- tetragonal W₃Ni₄ [I4/mmm]: PET-OMat-S (machine-learned potential) stiffness matrix element C11 258.6 GPa, stiffness matrix element C12 274.9 GPa, stiffness matrix element C13 178.9 GPa, stiffness matrix element C33 418.4 GPa, stiffness matrix element C44 12.07 GPa
- tetragonal NaBe₄As₃ [P4/mmm]: PBEsol (remark: doubtful: the cell is unstable against strain in DFT) stiffness matrix element C11 150.6 GPa, stiffness matrix element C12 4.01 GPa, stiffness matrix element C13 18.09 GPa, stiffness matrix element C33 76.95 GPa, stiffness matrix element C44 -5.50 GPa
- tetragonal GdSbO₄ [I4₁/a]: MACE-MPA-0+D3(BJ) (machine-learned potential) (remark: doubtful: the cell is unstable against strain in DFT) stiffness matrix element C11 235.2 GPa, stiffness matrix element C12 130.6 GPa, stiffness matrix element C13 77.79 GPa, stiffness matrix element C33 201.9 GPa, stiffness matrix element C44 28.82 GPa
- cubic RuAg [Pm3̄m]: PET-OMAD-S (machine-learned potential) (remark: doubtful: the cell is unstable against strain in DFT) stiffness matrix element C11 165.3 GPa, stiffness matrix element C12 211.0 GPa, stiffness matrix element C44 157.2 GPa
- cubic Sr₂NdRuO₆ [Fm3̄m]: SevenNet-l3i5 (machine-learned potential) stiffness matrix element C11 275.4 GPa, stiffness matrix element C12 61.42 GPa, stiffness matrix element C44 -73.16 GPa
- rhombohedral Li₃AgAl₄O₈ [R3̄m]: PBEsol (remark: doubtful: the cell is unstable against strain in DFT) stiffness matrix element C11 279.0 GPa, stiffness matrix element C12 74.11 GPa, stiffness matrix element C13 43.40 GPa, stiffness matrix element C33 414.6 GPa, stiffness matrix element C44 -12.70 GPa
- Lu2NBi [P4/nmm]: MACE-MPA-0 (machine-learned potential) (remark: doubtful: the cell is unstable against strain in DFT) stiffness matrix element C11 84.18 GPa, stiffness matrix element C12 119.2 GPa, stiffness matrix element C13 5.89 GPa, stiffness matrix element C33 121.1 GPa, stiffness matrix element C44 9.29 GPa
- Ag3PtGa3Ge2 [P-62m]: PET-MAD-S 1.6 (machine-learned potential) stiffness matrix element C11 89.92 GPa, stiffness matrix element C12 102.7 GPa, stiffness matrix element C13 73.32 GPa, stiffness matrix element C33 66.42 GPa, stiffness matrix element C44 -2.83 GPa
- rhombohedral HfSeBr₂ [R3m]: vdW-DF2 (remark: doubtful: the cell is unstable against strain in DFT) stiffness matrix element C11 27.10 GPa, stiffness matrix element C12 46.29 GPa, stiffness matrix element C13 8.96 GPa, stiffness matrix element C33 17.05 GPa, stiffness matrix element C44 8.02 GPa
- rhombohedral Ni₂AgAl₄ [R3̄m]: EAM (force field) stiffness matrix element C11 93.93 GPa, stiffness matrix element C12 99.25 GPa, stiffness matrix element C13 85.10 GPa, stiffness matrix element C33 105.5 GPa, stiffness matrix element C44 32.52 GPa
- tetragonal Mg₄Ag₄Bi₃Sb [I4mm]: PET-OMAD-S (machine-learned potential) stiffness matrix element C11 65.20 GPa, stiffness matrix element C12 44.40 GPa, stiffness matrix element C13 48.01 GPa, stiffness matrix element C33 81.33 GPa, stiffness matrix element C44 -24.82 GPa
- trigonal Zr₃IrCo₂ [P3̄m1]: SevenNet-l3i5 (machine-learned potential) (remark: not the ground state) stiffness matrix element C11 179.6 GPa, stiffness matrix element C12 180.0 GPa, stiffness matrix element C13 147.2 GPa, stiffness matrix element C33 219.3 GPa, stiffness matrix element C44 18.70 GPa
- rhombohedral PtIn₂SnO₆ [R3]: SevenNet-l3i5 (machine-learned potential) stiffness matrix element C11 20.24 GPa, stiffness matrix element C12 325.1 GPa, stiffness matrix element C13 105.6 GPa, stiffness matrix element C33 140.3 GPa, stiffness matrix element C44 -450.9 GPa
- CsCl-type PuSe: HSE06 (remark: doubtful) stiffness matrix element C11 51.88 GPa, stiffness matrix element C12 74.82 GPa, stiffness matrix element C44 26.82 GPa
- tetragonal HfAl₈ [I4/mmm]: PET-OMat-S (machine-learned potential) stiffness matrix element C11 123.2 GPa, stiffness matrix element C12 69.84 GPa, stiffness matrix element C13 62.63 GPa, stiffness matrix element C33 144.3 GPa, stiffness matrix element C44 31.08 GPa
- cubic LaP₂ [Fm3̄m]: PBEsol (remark: doubtful: the cell is unstable against strain in DFT) stiffness matrix element C11 -19.98 GPa, stiffness matrix element C12 99.93 GPa, stiffness matrix element C44 23.24 GPa